With r2SCAN-L, we obtain for Zr6GeSb2 [P-62m] (P-62m order with 42% unlike pairs) (remark: doubtful: it includes the strain energy of another functional's geometry) an energy per atom referenced to the P-62m-ordered phase with 50% unlike pairs of 76.81 meV atom⁻¹.